{"compound": "bromellite (BeO)", "system": "N atom occupying an O lattice site, charge state -1, free-carrier scattering neglected, defect concentration 1 × 10²⁰ cm⁻³, directionally averaged", "method": "r2SCAN + T-matrix and Boltzmann transport", "remark": "this method missed its lab check on dopants that give free carriers; the defect's scattering is probably a little low; the change in the bonds probably reaches beyond the atoms calculated", "lattice thermal conductivity at 300 K (free paths limited by boundaries to 20 nm) [W/(m K)]": 51.7, "lattice thermal conductivity at 300 K (free paths limited by boundaries to 100 nm) [W/(m K)]": 136, "lattice thermal conductivity at 300 K (free paths limited by boundaries to 1000 nm) [W/(m K)]": 244}
{"compound": "the reaction Rh(CH2CHCH2)3* → Rh(CH2CHCH2)2(CH2CHCH)* + H* on Rh(111) precovered with 3.8 NH per nm²", "system": "1.57 nm² cell", "method": "rev-vdW-DF2", "remark": "this method missed its lab check on clean surfaces' barriers; any barrier to entering the layer is left out", "energy of the transition state relative to the gas-phase reactant [eV]": -0.17}
{"compound": "low quartz (SiO₂)", "system": "Pd atom occupying a Si lattice site, lowest formation energy configuration for each q", "method": "hybrid DFT (HSE06)", "remark": "the spin is unsure; the supercell may bias an open shell's anisotropy; not checked against measurements", "transition level above the valence band top at a hydrostatic volume change of -1.5% (+1/0) [eV]": 0.861, "transition level above the valence band top at a hydrostatic volume change of +1.5% (+1/0) [eV]": 0.808, "transition level above the valence band top at -2% biaxial strain in the (001) plane (+1/0) [eV]": 0.909, "transition level above the valence band top at +2% biaxial strain in the (001) plane (+1/0) [eV]": 0.746, "transition level above the valence band top at -1% strain under uniaxial stress along [100] in the most favourable orientation (+1/0) [eV]": 0.848, "transition level above the valence band top at +1% strain under uniaxial stress along [100] in the most favourable orientation (+1/0) [eV]": 0.796}
{"compound": "monoclinic HfO2", "space_group": "P21/c", "system": "Y on Hf's site next to a vacancy of O, charge 0, spin 1/2, on the O site with 3 Hf at a mean 2.08 Å, about C1 symmetry, nucleus: Hf with 7 O at 2.04 to 2.25 Å, 3.38 Å from the atom with the most spin", "method": "PBEsol on HSE06 geometries", "net spin on the atom (in its Voronoi cell) [electrons]": 0.006}
{"compound": "4H-SiC", "space_group": "P63mc", "system": "O on C's site next to interstitial H, 4H polytype, charge 0, spin 1/2, on the quasi-cubic site of C, about C1 symmetry, nucleus: O with 2 Si at 1.64 to 1.65 Å, part of the defect, 2.61 Å from the atom with the most spin", "method": "hybrid DFT (HSE06)", "remark": "this charge is never the stable one", "net p spin on the atom (in its PAW sphere) [electrons]": 0.034}
{"compound": "removal of one fluorine atom from an isolated TaFCl₄ molecule to leave TaCl₄", "method": "r2SCAN-D4//ωB97X-D3(BJ)", "remark": "not checked against measurements", "bond dissociation energy at 0 K [eV]": 5.51}
{"compound": "gaseous Hf(SH)", "system": "name: (sulfanyl)hafnium", "method": "binary-encounter-Bethe (BEB) theory on Hartree-Fock orbitals with an ωB97M-V threshold", "remark": "not checked against measurements; its ionization threshold is unsure; Hartree-Fock's electronic state may differ from DFT's", "electron-impact ionization rate coefficient (Maxwellian electrons, kT = 2 eV) [m³/s]": 1.7e-15, "electron-impact ionization rate coefficient (Maxwellian electrons, kT = 3 eV) [m³/s]": 7.9e-15, "electron-impact ionization rate coefficient (Maxwellian electrons, kT = 5 eV) [m³/s]": 3.2e-14, "electron-impact ionization rate coefficient (Maxwellian electrons, kT = 10 eV) [m³/s]": 1.1e-13}
{"compound": "Cu(111) (clean surface)", "system": "ordered monolayer of the phosphonic acid C6H7O3P (R-PO(OH)2 → RPO3* + H2, R = phenyl), areal density 3.64 nm⁻², 1-molecule supercell", "method": "optB88-vdW on rev-vdW-DF2 geometries", "remark": "not checked against measurements", "reaction energy per molecule (from the uncoated surface and the gas, negative if favourable) [eV]": -0.81}
{"compound": "aqueous deprotonation reaction [RuO₂(OH)(H₂O)₂]⁺ → [RuO(OH)₄] + H⁺", "method": "ωB97M-V/C-PCM//B3LYP-D4 with no outer waters and a literature proton hydration energy", "remark": "the same calculation in ωB97M-V/SMD missed its lab check; a closed shell was kept, though an open one is lower", "pKa at 25 °C": -17.3}
{"compound": "the reaction Ir(EtCp)(cod)(g) + 9/2 CH3CH(CH3)OH(g) → Ir(s) + 9/2 CH3C(CH3)O(g) + 15/2 C2H4(g)", "system": "cod: 1,5-cyclooctadiene", "method": "rev-vdW-DF2", "remark": "this method missed its lab check, putting depositions too far uphill", "electronic reaction energy [eV]": 5.57, "reaction free energy with each gas at 1 bar (200 °C) [eV]": -1.02, "reaction free energy with each gas at 1 bar (300 °C) [eV]": -2.23, "reaction free energy with each gas at 1 bar (400 °C) [eV]": -3.43}
{"compound": "monoclinic ZrO₂", "space_group": "P2₁/c, No. 14", "system": "Pd atom occupying a Zr lattice site, each chemical potential set to the energy per atom of the pure element", "method": "rev-vdW-DF2 with HSE06 band edges", "remark": "not checked against measurements", "formation energy with Fermi level in mid gap [eV]": 10.19, "most stable charge with Fermi level in mid gap [e]": -2}
{"compound": "amorphous mixed oxide of indium, gallium and zinc in the atomic proportions 1:1:2", "system": "O atom (bonded to 1 Ga and 3 Zn at 1.85 to 2.24 Å), quenched structure 6, no defects", "method": "LAK on r2SCAN geometries", "remark": "such values missed their lab check; a learned potential made the glass", "quadrupole coupling C_Q of ¹⁷O [MHz]": -2.64}
{"compound": "gaseous HfF(NMe2)2", "system": "name: bis(dimethylamido)fluorohafnium", "method": "binary-encounter-Bethe (BEB) theory on Hartree-Fock orbitals with an ωB97M-V threshold", "remark": "not checked against measurements; Hartree-Fock's electronic state may differ from DFT's", "total electron-impact ionization cross section at 8 eV [Å²]": 0.495, "total electron-impact ionization cross section at 10 eV [Å²]": 1.09, "total electron-impact ionization cross section at 12 eV [Å²]": 1.99, "total electron-impact ionization cross section at 15 eV [Å²]": 3.57, "total electron-impact ionization cross section at 20 eV [Å²]": 7.49, "total electron-impact ionization cross section at 30 eV [Å²]": 13.7}
{"compound": "elementary step cyclo[CH(O)CH₂CHCHCHCH]* + O* -> cyclo[CCH₂CH(O)CHCHCH]* + OH* on the Mo(110) surface", "method": "optB88-vdW//rev-vdW-DF2", "remark": "not checked against measurements", "reaction energy (each species adsorbed separately) [eV]": 0.76}
{"compound": "isolated B⁰–V⁰ atom pair", "system": "b = 0 trajectory on the lowest electronic state found, as a function of relative translational energy", "method": "scalar-relativistic r2SCAN", "remark": "not checked against measurements; r2SCAN's free V atom has a configuration that isn't the lowest in CCSD(T)", "distance of closest approach (at 1 eV) [Å]": 1.355, "distance of closest approach (at 3 eV) [Å]": 1.262, "distance of closest approach (at 10 eV) [Å]": 1.091, "distance of closest approach (at 30 eV) [Å]": 0.903, "distance of closest approach (at 100 eV) [Å]": 0.692}
{"compound": "amorphous InGaZnO₄ with a low mass density of 4.75 g cm⁻³", "system": "O atom (bonded to 1 In and 2 Ga at 1.87 to 2.14 Å), quenched structure 3, no defects", "method": "LAK on r2SCAN geometries", "remark": "such values missed their lab check; a learned potential made the glass", "quadrupole coupling C_Q of ¹⁷O [MHz]": 5.68}